Calculated properties

| compound | symmetry | functional | result | experiment |
|---|---|---|---|---|
| Au₂CuPS₄ | P1 | DFT-r2SCAN | effective mass of holes in a direction inclined at 18° to [101̄] 0.34 m0; hole effective mass at 20° from the b axis 0.44 m0; effective mass of holes in a direction inclined at 9° to [111] 2.0 m0 | - |
| Br₈Fe₂Tl | C2/m | DFT-HSE06 | maximum absolute local magnetic moment on Fe (atomic-sphere integration) 3.87 μB; maximum absolute local magnetic moment on Tl (atomic-sphere integration) 0.22 μB; maximum absolute local magnetic moment on Br (atomic-sphere integration) 0.16 μB | - |
| Cu₂Sb₄Sr₃ | C2/m | r2SCAN+rVV10 | α_s (opaque sample) 51 %; daylight transmission at 10 nm thickness 36 %; spectral width of the indefinite-permittivity range 0.00 eV; mean imaginary part of the interband dielectric function from 800 to 2500 nm 27 | - |
| BiGa₂La₅ | I4/mcm | DFT-r2SCAN | logarithmic volume derivative of the magnetic moment 4.07; B 41.6 GPa | - |
| GeRuSc | Pnma | DFT-r2SCAN | 4p-projected electron count per Ge site in the occupied bands 3.0; occupied Ge 4p band center relative to the Fermi level -3.32 eV | - |
| Gd(IO₃)₃ (gadolinium(III) iodate) | P2₁/c | DFT-r2SCAN | formation energy relative to the convex hull 5 meV atom⁻¹; cohesive energy of the solid 3.60 eV atom⁻¹; ρ 5.56 g/cm3; ΔH_f (incl. SOC) -1.020 eV atom⁻¹ | density 5.7 g/cm³ (single crystal); Gd(IO3)3 (phase not stated): formation enthalpy -327 kcal/mol (298 K) |
| Co₂Pt₃Rh | Cmmm | DFT-r2SCAN | DOS at the Fermi level 0.67 per eV per atom | - |
| NaLi2TlCl6 | R3 | DFT-r2SCAN | principal EFG component V_zz at the Na site 0.21 ×10²¹ V/m²; EFG asymmetry (Na) 0.00; unsigned quadrupole coupling constant (QCC) of Na 0.523 MHz; highest-frequency Na NQR line 0.261 MHz; principal EFG component V_zz at the Tl site 1.18 ×10²¹ V/m²; EFG asymmetry (Tl) 0.00 | - |
| Al₄Ba₂Ge₃In | P4̄m2 | DFT-r2SCAN | ⟨q_Bader⟩(Ba) 1.22 e; ⟨q_Bader⟩(In) -0.97 e; ⟨q_Bader⟩(Al) 0.93 e; ⟨q_Bader⟩(Ge) -1.73 e | - |
| BaCo3O6 | C2/m | DFT-HSE06 | maximum absolute local magnetic moment on Co (atomic-sphere integration) 1.04 μB | - |
| BaLaMnNbO₆ | P1 | DFT-HSE06 | calculated VBM–CBM gap 3.48 eV | - |
| La5Si3O | I4/mcm | DFT-r2SCAN | average Bader volume of La 24.4 Å^3; average Bader volume of Si 33.0 Å^3; average Bader volume of O 14.2 Å^3 | - |
| BeGa2Te4 | I-4 | r2SCAN+rVV10 shifted to the HSE06 gap | calculated absorption edge offset above E_g 0.78 eV; photon energy hν at the 10 per micron onset of direct absorption 2.68 eV; coefficient of direct absorption for 589 nm light 0.46 per μm; ideal solar cell efficiency η (thickness L = 0.5 μm, direct absorption) 12.3 % | - |
| SrLaPt2Ge4 | Amm2 | DFT-r2SCAN | interband imaginary permittivity ε″ at 3 eV 11; interband imaginary permittivity ε″ at 5 eV 7.4 | - |
| AuMnPd | Cm | DFT-r2SCAN | average Bader volume of Mn 11.1 Å^3; average Bader volume of Pd 16.9 Å^3; average Bader volume of Au 19.3 Å^3 | - |
| In₃IrY₄ | P4/mmm | DFT-r2SCAN | density of states at the Fermi level with spin-orbit coupling 0.48 per eV per atom | - |